Calculated properties

monoclinic GeNi$_{2}$Pd$_{4}$Sn$_{2}$ in Pm, #6
functional: MACE-MPA-0 (machine-learned potential)
remark: doubtful: the cell and its end members may not have kept one structure
energy of mixing ΔE$_{mix}$ (reference states: Pd$_{4}$Ni$_{2}$Ge$_{3}$ and Pd$_{4}$Ni$_{2}$Sn$_{3}$, both in space group Amm2): 11.58 meV atom⁻¹